Calculated properties

the gas-phase protolysis RhCl3 + HI → RhCl2I + HCl | ωB97X-D3(BJ) | length of the newly formed Rh–I bond in the first product: 2.46 Å | MBO of the newly formed Rh–I bond in product 1: 1.20 | Hirshfeld partial charge on the Rh atom of the first product: 0.39 e | newly formed H–Cl bond distance in product 2: 1.28 Å | MBO(H–Cl) for the new bond in the second product: 0.99
RhH(CO)$_{4}$ + HI → RhI(CO)$_{4}$ + H$_{2}$ (gas-phase protonolysis) | ωB97X-D3(BJ) | length of the newly formed Rh–I bond in the first product: 2.66 Å | MBO of the newly formed Rh–I bond in product 1: 0.89 | Hirshfeld partial charge on the Rh atom of the first product: 0.19 e | r(H-H) for the newly formed bond in product 2: 0.76 Å | order of the new H–H bond in the second reaction product from Mayer analysis: 1.00
gaseous RhI(CO)2⁺, doublet, cation of: dicarbonyliodorhodium | ωB97X-D3(BJ) | Rh–I separation: 2.465 Å | minimum Rh–C distance between central atom and ligand: 1.839 Å | longest center-to-ligand Rh–C distance: 1.998 Å | bond angle ∠(C–Rh–C): 92 degrees | smallest carbon–rhodium–iodine angle: 89 degrees | maximum C–Rh–I valence angle: 156 degrees